At the MS1 level, a neutral Li interstitial defect in KInP (C2/m) (relative to the pure elements, supercell of 36 atoms) (remark: doubtful: it includes the strain energy of another functional's geometry) shows an E_form of 0.94 eV.